Formula & Case & Method & Remark & Result \\
\hline
single gas-phase pair of neutral Ir and Pt atoms & lowest electronic state found, classical scattering by the repulsive part of the potential, Pt striking Ir at rest, by laboratory energy & scalar-relativistic r²SCAN & not checked against measurements & elastic stopping cross section at 201 eV 544 eV Å²; elastic stopping cross section at 604 eV 1120 eV Å²; elastic stopping cross section at 2015 eV 2270 eV Å²; elastic stopping cross section at 6045 eV 4010 eV Å² \\
single gas-phase pair of neutral C and Ar atoms & lowest electronic state found, classical scattering by the repulsive part of the potential, C striking Ar at rest, by laboratory energy & scalar-relativistic r²SCAN & not checked against measurements & elastic stopping cross section at 130 eV 95.6 eV Å²; elastic stopping cross section at 390 eV 154 eV Å²; elastic stopping cross section at 1301 eV 203 eV Å²; elastic stopping cross section at 3902 eV 233 eV Å² \\
an isolated pair of neutral H and Pb atoms & lowest electronic state found, classical scattering by the repulsive part of the potential, H striking Pb at rest, by laboratory energy & scalar-relativistic r²SCAN & not checked against measurements & elastic stopping cross section at 100 eV 1.25 eV Å²; elastic stopping cross section at 301 eV 1.84 eV Å²; elastic stopping cross section at 1005 eV 2.38 eV Å²; elastic stopping cross section at 3015 eV 2.60 eV Å² \\
pair of neutral Pt atoms in vacuum & lowest electronic state found, classical scattering by the repulsive part of the potential, Pt striking Pt at rest, by laboratory energy & scalar-relativistic r²SCAN & not checked against measurements & elastic stopping cross section at 200 eV 555 eV Å²; elastic stopping cross section at 600 eV 1130 eV Å²; elastic stopping cross section at 2000 eV 2280 eV Å²; elastic stopping cross section at 6000 eV 4010 eV Å² \\
single gas-phase pair of neutral H and Cd atoms & lowest electronic state found, classical scattering by the repulsive part of the potential, H striking Cd at rest, by laboratory energy & scalar-relativistic r²SCAN & not checked against measurements & elastic stopping cross section at 101 eV 1.91 eV Å²; elastic stopping cross section at 303 eV 2.79 eV Å²; elastic stopping cross section at 1009 eV 3.42 eV Å²; elastic stopping cross section at 3027 eV 3.27 eV Å² \\
an isolated pair of neutral O and Zr atoms & lowest electronic state found, classical scattering by the repulsive part of the potential, Zr striking O at rest, by laboratory energy & scalar-relativistic r²SCAN & not checked against measurements & elastic stopping cross section at 670 eV 432 eV Å²; elastic stopping cross section at 2011 eV 810 eV Å²; elastic stopping cross section at 6702 eV 1340 eV Å²; elastic stopping cross section at 20106 eV 1790 eV Å² \\
single gas-phase pair of neutral Ti and Co atoms & lowest electronic state found, classical scattering by the repulsive part of the potential, Ti striking Co at rest, by laboratory energy & scalar-relativistic r²SCAN & not checked against measurements & elastic stopping cross section at 181 eV 255 eV Å²; elastic stopping cross section at 544 eV 481 eV Å²; elastic stopping cross section at 1812 eV 891 eV Å²; elastic stopping cross section at 5437 eV 1370 eV Å² \\
an isolated pair of neutral Ar and W atoms & lowest electronic state found, classical scattering by the repulsive part of the potential, W striking Ar at rest, by laboratory energy & scalar-relativistic r²SCAN & not checked against measurements & elastic stopping cross section at 560 eV 705 eV Å²; elastic stopping cross section at 1681 eV 1290 eV Å²; elastic stopping cross section at 5602 eV 2310 eV Å²; elastic stopping cross section at 16806 eV 3580 eV Å² \\
single gas-phase pair of neutral I and Xe atoms & lowest electronic state found, classical scattering by the repulsive part of the potential, I striking Xe at rest, by laboratory energy & scalar-relativistic r²SCAN & not checked against measurements & elastic stopping cross section at 197 eV 652 eV Å²; elastic stopping cross section at 590 eV 1190 eV Å²; elastic stopping cross section at 1967 eV 2160 eV Å²; elastic stopping cross section at 5900 eV 3400 eV Å² \\
pair of neutral Ir atoms in vacuum & lowest electronic state found, classical scattering by the repulsive part of the potential, Ir striking Ir at rest, by laboratory energy & scalar-relativistic r²SCAN & not checked against measurements & elastic stopping cross section at 200 eV 524 eV Å²; elastic stopping cross section at 600 eV 1090 eV Å²; elastic stopping cross section at 2000 eV 2230 eV Å²; elastic stopping cross section at 6000 eV 3950 eV Å² \\
single gas-phase pair of neutral F and W atoms & lowest electronic state found, classical scattering by the repulsive part of the potential, W striking F at rest, by laboratory energy & scalar-relativistic r²SCAN & not checked against measurements & elastic stopping cross section at 1068 eV 527 eV Å²; elastic stopping cross section at 3203 eV 987 eV Å²; elastic stopping cross section at 10677 eV 1760 eV Å²; elastic stopping cross section at 32030 eV 2610 eV Å² \\
single gas-phase pair of neutral Mo and Sb atoms & lowest electronic state found, classical scattering by the repulsive part of the potential, Mo striking Sb at rest, by laboratory energy & scalar-relativistic r²SCAN & not checked against measurements & elastic stopping cross section at 179 eV 484 eV Å²; elastic stopping cross section at 536 eV 906 eV Å²; elastic stopping cross section at 1788 eV 1660 eV Å²; elastic stopping cross section at 5364 eV 2720 eV Å² \\
an isolated pair of neutral Fe and Cu atoms & lowest electronic state found, classical scattering by the repulsive part of the potential, Cu striking Fe at rest, by laboratory energy & scalar-relativistic r²SCAN & not checked against measurements & elastic stopping cross section at 214 eV 347 eV Å²; elastic stopping cross section at 641 eV 641 eV Å²; elastic stopping cross section at 2138 eV 1140 eV Å²; elastic stopping cross section at 6414 eV 1810 eV Å² \\
single gas-phase pair of neutral Si and Ru atoms & lowest electronic state found, classical scattering by the repulsive part of the potential, Ru striking Si at rest, by laboratory energy & scalar-relativistic r²SCAN & not checked against measurements & elastic stopping cross section at 460 eV 563 eV Å²; elastic stopping cross section at 1380 eV 1050 eV Å²; elastic stopping cross section at 4599 eV 1750 eV Å²; elastic stopping cross section at 13796 eV 2530 eV Å² \\
an isolated pair of neutral P and Au atoms & lowest electronic state found, classical scattering by the repulsive part of the potential, P striking Au at rest, by laboratory energy & scalar-relativistic r²SCAN & not checked against measurements & elastic stopping cross section at 116 eV 109 eV Å²; elastic stopping cross section at 347 eV 209 eV Å²; elastic stopping cross section at 1157 eV 373 eV Å²; elastic stopping cross section at 3472 eV 568 eV Å² \\
single gas-phase pair of neutral Ar and La atoms & lowest electronic state found, classical scattering by the repulsive part of the potential, Ar striking La at rest, by laboratory energy & scalar-relativistic r²SCAN & not checked against measurements & elastic stopping cross section at 129 eV 220 eV Å²; elastic stopping cross section at 386 eV 388 eV Å²; elastic stopping cross section at 1288 eV 637 eV Å²; elastic stopping cross section at 3863 eV 941 eV Å² \\
an isolated pair of neutral Mg and Ca atoms & lowest electronic state found, classical scattering by the repulsive part of the potential, Ca striking Mg at rest, by laboratory energy & scalar-relativistic r²SCAN & not checked against measurements & elastic stopping cross section at 265 eV 402 eV Å²; elastic stopping cross section at 795 eV 607 eV Å²; elastic stopping cross section at 2649 eV 899 eV Å²; elastic stopping cross section at 7947 eV 1140 eV Å² \\
single gas-phase pair of neutral Ar and Ti atoms & lowest electronic state found, classical scattering by the repulsive part of the potential, Ar striking Ti at rest, by laboratory energy & scalar-relativistic r²SCAN & not checked against measurements & elastic stopping cross section at 183 eV 315 eV Å²; elastic stopping cross section at 550 eV 535 eV Å²; elastic stopping cross section at 1835 eV 856 eV Å²; elastic stopping cross section at 5504 eV 1150 eV Å² \\
single gas-phase pair of neutral H and Mn atoms & lowest electronic state found, classical scattering by the repulsive part of the potential, H striking Mn at rest, by laboratory energy & scalar-relativistic r²SCAN & not checked against measurements & elastic stopping cross section at 102 eV 2.76 eV Å²; elastic stopping cross section at 306 eV 3.82 eV Å²; elastic stopping cross section at 1018 eV 4.29 eV Å²; elastic stopping cross section at 3055 eV 3.62 eV Å² \\
single gas-phase pair of neutral He and Kr atoms & lowest electronic state found, classical scattering by the repulsive part of the potential, He striking Kr at rest, by laboratory energy & scalar-relativistic r²SCAN & this method missed its lab check on noble gases' repulsion below 80 eV & elastic stopping cross section at 105 eV 15.0 eV Å²; elastic stopping cross section at 314 eV 20.9 eV Å²; elastic stopping cross section at 1048 eV 25.2 eV Å²; elastic stopping cross section at 3143 eV 26.5 eV Å² \\
single gas-phase pair of neutral Sc and Ga atoms & lowest electronic state found, classical scattering by the repulsive part of the potential, Ga striking Sc at rest, by laboratory energy & scalar-relativistic r²SCAN & not checked against measurements & elastic stopping cross section at 255 eV 442 eV Å²; elastic stopping cross section at 765 eV 774 eV Å²; elastic stopping cross section at 2551 eV 1300 eV Å²; elastic stopping cross section at 7653 eV 1990 eV Å² \\
an isolated pair of neutral Sr and La atoms & lowest electronic state found, classical scattering by the repulsive part of the potential, La striking Sr at rest, by laboratory energy & scalar-relativistic r²SCAN & not checked against measurements & elastic stopping cross section at 259 eV 715 eV Å²; elastic stopping cross section at 776 eV 1310 eV Å²; elastic stopping cross section at 2585 eV 2330 eV Å²; elastic stopping cross section at 7756 eV 3720 eV Å² \\
single gas-phase pair of neutral Y and Pt atoms & lowest electronic state found, classical scattering by the repulsive part of the potential, Pt striking Y at rest, by laboratory energy & scalar-relativistic r²SCAN & not checked against measurements & elastic stopping cross section at 319 eV 677 eV Å²; elastic stopping cross section at 958 eV 1370 eV Å²; elastic stopping cross section at 3194 eV 2680 eV Å²; elastic stopping cross section at 9583 eV 4450 eV Å² \\
single gas-phase pair of neutral Zr and Re atoms & lowest electronic state found, classical scattering by the repulsive part of the potential, Re striking Zr at rest, by laboratory energy & scalar-relativistic r²SCAN & not checked against measurements & elastic stopping cross section at 304 eV 631 eV Å²; elastic stopping cross section at 912 eV 1290 eV Å²; elastic stopping cross section at 3041 eV 2550 eV Å²; elastic stopping cross section at 9124 eV 4260 eV Å² \\
single gas-phase pair of neutral K and Lu atoms & lowest electronic state found, classical scattering by the repulsive part of the potential, K striking Lu at rest, by laboratory energy & scalar-relativistic r²SCAN & not checked against measurements & elastic stopping cross section at 122 eV 157 eV Å²; elastic stopping cross section at 367 eV 284 eV Å²; elastic stopping cross section at 1223 eV 506 eV Å²; elastic stopping cross section at 3670 eV 792 eV Å² \\
single gas-phase pair of neutral K and V atoms & lowest electronic state found, classical scattering by the repulsive part of the potential, V striking K at rest, by laboratory energy & scalar-relativistic r²SCAN & not checked against measurements & elastic stopping cross section at 230 eV 378 eV Å²; elastic stopping cross section at 691 eV 649 eV Å²; elastic stopping cross section at 2303 eV 1080 eV Å²; elastic stopping cross section at 6909 eV 1490 eV Å² \\
single gas-phase pair of neutral Kr and W atoms & lowest electronic state found, classical scattering by the repulsive part of the potential, Kr striking W at rest, by laboratory energy & scalar-relativistic r²SCAN & not checked against measurements & elastic stopping cross section at 146 eV 319 eV Å²; elastic stopping cross section at 437 eV 605 eV Å²; elastic stopping cross section at 1456 eV 1130 eV Å²; elastic stopping cross section at 4367 eV 1870 eV Å² \\
single gas-phase pair of neutral Ge and Re atoms & lowest electronic state found, classical scattering by the repulsive part of the potential, Ge striking Re at rest, by laboratory energy & scalar-relativistic r²SCAN & not checked against measurements & elastic stopping cross section at 139 eV 259 eV Å²; elastic stopping cross section at 417 eV 497 eV Å²; elastic stopping cross section at 1390 eV 940 eV Å²; elastic stopping cross section at 4170 eV 1590 eV Å² \\
single gas-phase pair of neutral Xe and Tl atoms & lowest electronic state found, classical scattering by the repulsive part of the potential, Xe striking Tl at rest, by laboratory energy & scalar-relativistic r²SCAN & not checked against measurements & elastic stopping cross section at 164 eV 493 eV Å²; elastic stopping cross section at 493 eV 953 eV Å²; elastic stopping cross section at 1642 eV 1850 eV Å²; elastic stopping cross section at 4927 eV 3080 eV Å² \\
single gas-phase pair of neutral Mn and Tc atoms & lowest electronic state found, classical scattering by the repulsive part of the potential, Tc striking Mn at rest, by laboratory energy & scalar-relativistic r²SCAN & not checked against measurements & elastic stopping cross section at 278 eV 454 eV Å²; elastic stopping cross section at 835 eV 893 eV Å²; elastic stopping cross section at 2782 eV 1730 eV Å²; elastic stopping cross section at 8346 eV 2740 eV Å² \\
single gas-phase pair of neutral Rh and Sb atoms & lowest electronic state found, classical scattering by the repulsive part of the potential, Rh striking Sb at rest, by laboratory energy & scalar-relativistic r²SCAN & not checked against measurements & elastic stopping cross section at 185 eV 487 eV Å²; elastic stopping cross section at 554 eV 953 eV Å²; elastic stopping cross section at 1845 eV 1770 eV Å²; elastic stopping cross section at 5535 eV 2920 eV Å² \\
single gas-phase pair of neutral Co and Sr atoms & lowest electronic state found, classical scattering by the repulsive part of the potential, Co striking Sr at rest, by laboratory energy & scalar-relativistic r²SCAN & not checked against measurements & elastic stopping cross section at 167 eV 291 eV Å²; elastic stopping cross section at 502 eV 565 eV Å²; elastic stopping cross section at 1673 eV 1080 eV Å²; elastic stopping cross section at 5018 eV 1660 eV Å² \\